Calculated properties

When BaPbSrCaTe4 (P2/m, #10) is calculated with TM, the average electron effective mass is 0.39 m₀.